Calculated properties

RbP₃O₈ (#5); r²SCAN; magnetic moment per atom 0.00 Bohr magnetons per atom
CuAlPN₃ (#20); HSEsol; magnetic moment per atom 0.00 Bohr magnetons per atom
Ba₂MnO₄ (#139); r2SCAN+rVV10; magnetic moment per atom 0.00 Bohr magnetons per atom
CsRbPb2I6 (Fm-3m); r2SCAN+rVV10; magnetic moment per atom 0.00 Bohr magnetons per atom
Ba₂CeO₄ (#14); r²SCAN; magnetic moment per atom 0.00 Bohr magnetons per atom
PbBiFeTiO₆ (#44); r2SCAN+U; magnetic moment per atom 0.00 Bohr magnetons per atom
CsAu₃Sb₂ (#166); r²SCAN; magnetic moment per atom 0.00 Bohr magnetons per atom
copper(II) sulfate (#63); r2SCAN+rVV10; magnetic moment per atom 0.00 Bohr magnetons per atom
Cs₂BeCo₂Te₄ (#134); r2SCAN+rVV10; magnetic moment per atom 0.00 Bohr magnetons per atom
SrTiN₂ (#129); r²SCAN; magnetic moment per atom 0.00 Bohr magnetons per atom
CaTc₂C₂ (#70); r²SCAN; magnetic moment per atom 0.00 Bohr magnetons per atom
NiCoF₄ (#109); r2SCAN+U; magnetic moment per atom 0.00 Bohr magnetons per atom